First-principles data

C₁₄H₁₆N₆O₂ (Cc) / r2SCAN+rVV10 / E(VB) − E(VB−1): 0.00 eV